First-principles data

With HSE06, we obtain for interstitial N in HfZrO4 [P21] (an ordered alloy, with the pure elements as reservoirs) (remark: a lower state may be missing; not checked against measurements) a formation energy with Fermi level at valence band top (charge -3) of 14.31 eV. Calculations on the reaction HfCp(NMe2)3 → Hf(C5H5)(NMe2)2* + NMe2* (HfCp(NMe2)3 = (cyclopentadienyl)tris(dimethylamido)hafnium) at a full inhibitor layer of pivalic acid (bound by tBuCOOH → C5H9O2* + ½ H2; 3.8 per nm²) on clean Ru(0001) surface (1.57 nm² cell, gas at 10 Pa) with transition-state theory on rev-vdW-DF2//r2SCAN+rVV10 (remark: not checked against measurements; from a constrained structure, not a true saddle; the inhibitors move aside, over an unknown barrier; with estimated vibrations) yield a log10 of the rate constant of the reaction from the adsorbed state in s⁻¹ (250 °C) of -41.5. Calculations on an O atom (bonded to 3 In and 1 Zn; 3.54 Å from the defect) at interstitial H (charge -1; as a hydroxyl; nearest metals In at 2.4 Å, In at 2.5 Å, In at 2.6 Å, In at 2.7 Å and In at 2.9 Å) in amorphous In-Ga-Zn oxide (In:Ga:Zn = 10:1:1) with r²SCAN (remark: such values missed their lab check; a learned potential made the glass; the structure isn't a minimum in HSE06; it may ionize in a larger cell; metals trap two of the electrons, and in HSE06 such forms are almost never as stable as charge +1; includes a lasting rearrangement of the glass) yield a quadrupole coupling C_Q of ¹⁷O of -2.58 MHz and a field-gradient asymmetry η of 0.60. With r2SCAN + spin-orbit coupling + Boltzmann transport with a constant relaxation time, we obtain for YReB4 [Pbam, No. 55] (r2SCAN structure, axes c < a < b) (remark: the same calculation in r2SCAN missed its lab check on Hall coefficients for a constant mean free path; the mean Hall coefficient's sign depends on the scattering that is assumed) an ordinary weak-field Hall coefficient at 295 K (negative if electron-like) (field along a) of 5.18 ×10⁻¹⁰ m³/C, an ordinary weak-field Hall coefficient at 295 K (negative if electron-like) (field along b) of 4.98 ×10⁻¹⁰ m³/C, an ordinary weak-field Hall coefficient at 295 K (negative if electron-like) (field along c) of 3.08 ×10⁻¹⁰ m³/C and an ordinary weak-field Hall coefficient at 295 K (negative if electron-like) (averaged over directions) of 4.41 ×10⁻¹⁰ m³/C. With r2SCAN+rVV10, we obtain for Co5/Ag(111) (lowest form found, unreacted with the surface) (remark: this method missed its lab check) a binding energy per atom against isolated adatoms (positive if bound) of 0.69 eV, an energy to detach one atom as an isolated adatom of 1.04 eV, a binding energy per atom against free atoms (positive if bound) of 3.29 eV and an energy to split into adsorbed clusters of 3 and 2 atoms of 1.62 eV. With ωB97M-V//ωB97X-D3(BJ), we obtain for bond scission in a free Rh(CO)3 molecule to form Rh(CO)2 and CO (remark: not checked against measurements) a bond dissociation energy at 0 K of 1.26 eV. Calculations on a Ga atom (neighbours O at 1.76, 1.86, 1.90 and 2.13 Å; nearest metal Zn at 2.76 Å; 2.57 Å from the defect) at an O vacancy (charge +2; the missing O was bonded to 1 In and 2 Ga; nearest metals In at 2.1 Å, Ga at 2.6 Å, Ga at 2.6 Å, In at 3.3 Å and Zn at 3.4 Å) in a-InGaZnO4 at a low density of 5.53 g/cm³ with LAK ΔSCF on r2SCAN geometries (remark: not checked against measurements; a learned potential made the glass; without the cell's charged background, about 0.2 eV higher per unit of positive charge) yield a core-level Ga 2p binding-energy shift (relative to its element's mean in the defect-free film) of 0.89 eV. Calculations on B19 MoIr [Pmma, No. 51] (r2SCAN structure, axes b < a < c) with r2SCAN + spin-orbit coupling + Boltzmann transport with a constant mean free path (remark: not checked against measurements) yield a transverse orbital magnetoresistance Δρ/ρ (averaged over three axes, with field times mean free path at 100 T nm) of 1.1 %, a transverse orbital magnetoresistance Δρ/ρ (averaged over three axes, with field times mean free path at 1000 T nm) of 24 %, a longitudinal orbital magnetoresistance Δρ/ρ (averaged over three axes, with field times mean free path at 100 T nm) of 0.16 % and a longitudinal orbital magnetoresistance Δρ/ρ (averaged over three axes, with field times mean free path at 1000 T nm) of 3.9 %. Calculations on an ordered monolayer of the aminosilane C14H16F17NSi (O-H* + R-SiMe2(NMe2) → O-SiMe2R* + HNMe2, R = 1H,1H,2H,2H-perfluorodecyl) on hydroxylated (0001) surface of α-Al2O3 with a bridging OH coverage of 15.3 per nm² (2.04 molecules per nm², 2 per cell) with r2SCAN+rVV10 on rev-vdW-DF2 geometries (remark: not checked against measurements) yield a reaction energy per molecule (from the uncoated surface and the gas, negative if favourable) of -1.15 eV. With PBEsol, we obtain for W_Ta at the 1/2⟨111⟩ edge dislocation in Ta [Im-3m, No. 229] (Burgers vector 1/2⟨111⟩, line along ⟨112⟩, glide plane (110), one defect per 8.0 Å of line) (remark: the same calculation in r2SCAN missed its lab check) a binding energy to the dislocation (positive if they attract) of 0.06 eV. Calculations on C2H4 adsorbed on Si-terminated Mo5Si3(110) with detailed balance with unit sticking on rev-vdW-DF2 (remark: this method missed its lab check on binding energies) yield a log10 of the desorption rate constant in s⁻¹ (200 °C) of 2.0, a log10 of the desorption rate constant in s⁻¹ (300 °C) of 4.5 and a log10 of the desorption rate constant in s⁻¹ (400 °C) of 6.3. With RPBE//rev-vdW-DF2, we obtain for the reaction Ni(Cp)* → Ni(cyclo[CCHCHCHCH])* + H* on Ni-terminated δ-Ni2Si(100) (axes b < a < c) (remark: this method puts whole depositions too far uphill) a reaction energy (each species adsorbed separately) of 0.68 eV. Calculations on a shorted capacitor of polar (Pca21) HfO2 (111) between Pt(111) electrodes (6 cation planes thick, fcc Pt strained to fit the film, abrupt single-domain model, polarization counted from cubic fluorite) with r2SCAN+rVV10 (remark: not checked against measurements; an electrode reconstructed) yield an out-of-plane zero-field polarization of the structure in the film's middle (counted from cubic fluorite) of 32.9 μC/cm², an electric displacement field in the film's middle of 33.2 μC/cm² and an out-of-plane strain in the film's middle (relative to the bulk at the same in-plane lattice) of 0.0 %. Calculations on substitutional W on the S site in freestanding 2H-MoS2 monolayer with HSE06 (remark: such sites, shapes and spins missed their lab check) yield a net spin moment (charge +2) of 0.0 μB, a distance from the W atom to its nearest neighbour, S (charge +2) of 2.45 Å, a Bader charge of the W atom (charge +2) of 0.73 e, a net spin moment (charge +1) of 1 μB, a distance from the W atom to its nearest neighbour, Mo (charge +1) of 2.52 Å and a Bader charge of the W atom (charge +1) of 0.70 e. With HSE06 (relaxed in HSE06), we obtain for interstitial H in amorphous Ga-Zn oxide (Ga:Zn = 1:2) (remark: a learned potential made the glass; not checked against measurements; the RPA puts such levels lower in energy; some of its traps are shallow in r2SCAN, and may ionise in a larger cell) a standard deviation over sites of the transition level (+1/-1) of 0.16 eV and a standard deviation over sites of the transition level (+1/-1, after any downhill hop at each charge) of 0.17 eV. With DD-PBE0 on HSE06 geometries, we obtain for substitutional manganese on the silicon site (Mn_Si) in beta-Si3N4 (charge +1, spin 1, about Cs symmetry, nucleus: Si with 4 N at 1.72 to 1.75 Å, 2.95 Å from the atom with the most spin, mean of 2 alike) (remark: the isotropic part lacks core polarization) an isotropic ²⁹Si hyperfine coupling a of -7.63 MHz and an axial ²⁹Si hyperfine coupling b (A∥ = a + 2b) of -1.08 MHz. Calculations on the elementary step TiBr2* + H* → TiBr* + HBr* on C49-phase TiSi2(021) with Si termination (axis order a < c < b) with harmonic transition-state theory on RPBE//rev-vdW-DF2 yield a log10 of the forward rate constant in s⁻¹ (200 °C, per site at unit coverages) of -0.8, a log10 of the forward rate constant in s⁻¹ (300 °C, per site at unit coverages) of 1.7, a log10 of the forward rate constant in s⁻¹ (400 °C, per site at unit coverages) of 3.4 and a log10 of the backward rate constant in s⁻¹ (300 °C, per site at unit coverages) of 10.1. Calculations on an isolated pair of neutral Ca and Tc atoms (lowest electronic state found, relative to the separate atoms) with scalar-relativistic Hartree-Fock (remark: not checked against measurements) yield an interaction energy (0.6 Å apart) of 876.5 eV, an interaction energy (0.7 Å apart) of 527.7 eV, an interaction energy (0.8 Å apart) of 314.4 eV, an interaction energy (0.9 Å apart) of 191.4 eV, an interaction energy (1 Å apart) of 121.2 eV and an interaction energy (1.1 Å apart) of 79.71 eV. Calculations on a free-standing (101)-cut membrane of rutile-structured GeO2 (P42/mnm) comprising 3 cationic layers (bare) with r2SCAN+rVV10 (remark: not checked against measurements; it may have no barrier to the lower form; only metastable; the k-mesh can miss a band edge) yield an electron affinity (from the bulk band edge, mean of both faces) of 5.08 eV. Calculations on wurtzite GaN with 20.8% B on the cation sublattice (stress-free, one quasi-random Ga38B10N48 cell) with r2SCAN+rVV10 (remark: not checked against measurements; functionals disagree widely) yield an electromechanical coupling kt² of 0.0 %. Calculations on one Cu atom on free-standing single-layer h-BN with an SW (55-77) defect (where it lands from above) with r2SCAN+rVV10 (remark: the atom heals the defect) yield a Bader charge of Cu of 0.05 e, a Hirshfeld moment of Cu of 0.69 μB, a net spin moment of 1 μB and a shortest Cu-B distance of 2.17 Å. Calculations on the aqueous cleavage of the Si-O bond of SiH2(SiH3)-OH (a cluster model of silicon) by F⁻ (3 further explicit waters, etchant at 1 mol/L, associative path) with PBE0-D3(BJ)/SMD//B3LYP-D4 (remark: this method missed its lab check) yield a Gibbs energy of the reactant complex relative to the separated reactants (25 °C) of 16.3 kJ/mol, a Gibbs energy of the intermediate relative to the separated reactants (adduct, 25 °C) of 35.4 kJ/mol and a Gibbs energy of the product complex relative to the separated reactants (25 °C) of 36.6 kJ/mol. Calculations on a missing O atom near the interface of SiO2 with 4H-SiC(11-20) (2.0 Å into the amorphous SiO2 from interface 1, at a site bonded to 2 Si) with HSE06 (remark: one site in one model; the carrier is trapped on other atoms nearby) yield a net spin moment (charge state -1) of 1 μB, a shortest distance across the vacancy, Si-Si (charge state -1) of 2.38 Å and a largest Hirshfeld spin of one atom, on C (charge state -1) of 0.50 μB. With HSE06-D3(BJ)//r2SCAN+rVV10, we obtain for the ligand transfer F* + SiHCl(CH3)2 → Cl* + SiHF(CH3)2, which hands Cl to a top In atom (originally bonded to 3 O and 3 F) on fluorinated bixbyite In2O3(111), with 3.4 F per nm² (1.78 nm² cell) (remark: r2SCAN+rVV10 missed its lab check on barriers) an activation barrier (from the adsorbed state) of 0.78 eV, a transition-state energy (relative to the separated reactants) of 0.22 eV, a reverse barrier (from the adsorbed products) of 1.71 eV and an overall barrier (largest rise from any state to a later one, desorption included) of 0.78 eV. With r²SCAN, we obtain for an added lithium atom in borosilicate glass with B:Si = 4:15 (mean over cells' lowest sites) (remark: not checked against measurements; the glass is a bond-switching model; charge or spin leaves the guest in some cells) a transition level above valence band (+1/0) of 5.35 eV. Calculations on the gas-phase dissociative ionization e⁻ + BMe(AsH3) → BMe + AsH3⁺ + 2 e⁻ with B2GP-PLYP-D3(BJ)//ωB97X-D3(BJ) (remark: not checked against measurements; a ground state's spin is unsure) yield a thermochemical threshold energy at 0 K of 9.72 eV. Calculations on the reaction B-C + H2 → B-H + H-C of one molecule with one B-C bond in a-SiBCN containing 8 at.% H (Si28B24N54C8H10 cell) (at one 1.42 Å bond picked for a low product, with the attacked B bonded to 1 N and 1 C, and the leaving C to 1 B and 2 Si at angles of 117° and 125° to the bond, with the molecule beside it, before it reacts) with r2SCAN+rVV10 (remark: the glass is a bond-switching model) yield a distance from the attacked B to the leaving C of 1.42 Å, a distance from the attacked B to the molecule's attacking H of 3.56 Å, a distance from the molecule's attacking H to the transferred H of 0.75 Å and a distance from the leaving C to the transferred H of 3.99 Å. Calculations on the reaction of Si(NH2)3(N(SiH3)2) with HCl in water to yield SiCl(NH2)3 and SiH3(NHSiH3) (undissociated molecules at 1 mol/L in pure water, no explicit solvent) with DLPNO-CCSD(T)/CBS//B3LYP-D4 plus ωB97M-V/SMD solvation (remark: checked against only a few measurements) yield a Gibbs energy of reaction at 25 °C of -43.8 kJ/mol. Calculations on an unsupported (100) nanosheet of 5 cation layers taken from the Pbcn polymorph of TiO2 (isostructural with α-PbO2) (indexed on a 4.5 × 5.5 × 4.9 Å cell, bare) with r2SCAN+rVV10 (remark: not checked against measurements) yield a mean bond length of O bound to 2 cations (at the surface) of 1.82 Å, a mean Bader charge of O bound to 2 cations (at the surface) of -1.04 e, a mean bond length of O bound to 3 cations (at the surface) of 1.96 Å and a mean Bader charge of O bound to 3 cations (at the surface) of -1.19 e. Calculations on the silicon nitride wet-etch step in which aqueous F⁻ with NH4⁺ breaks the Si-N bond of the model cluster Si(OH)3-NH2 (3 further explicit waters, etchant at 1 mol/L, its parts already together, associative path) with ωB97M-V/SMD//B3LYP-D4 (remark: this method missed its lab check; the change with temperature is unreliable; ωB97M-V's Si-N barriers are far below those from measured etch rates) yield a Gibbs energy barrier at 80 °C (largest rise from the reactants or any minimum reached first) of 51.7 kJ/mol and a log10 of the Eyring rate per bond in s⁻¹ (80 °C, 1 mol/L of preassociated etchant) of 5.2. Calculations on m-HfO2 (space group P21/c) with substitutional Sc at 6.25% of cation sites and F at 3.12% of anion sites (stress-free, one quasi-random Hf30Sc2O62F2 cell) with r2SCAN+rVV10 yield a density of 9.802 g/cm³ and an effective polar phonon frequency of 347 cm-1. Calculations on a Si dangling bond (backed by two Si and one O) near the interface of Al2O3 on Si(001) (0.6 Å into the Si from interface 2, the lower (001) face of Si against Al2O3, total charge 0, reaction: Si-H → bare Si + H in a nearby bond) with HSE06 + transition-state theory with a kT/h prefactor (remark: one path at one site in one model; this method missed its lab check) yield a log10 of the zero-point-corrected forward rate per second (at 125 °C) of -20.5, a log10 of the zero-point-corrected forward rate per second (at 400 °C) of -6.6, a log10 of the zero-point-corrected reverse rate per second (at 125 °C) of 5.7 and a log10 of the zero-point-corrected reverse rate per second (at 400 °C) of 8.9.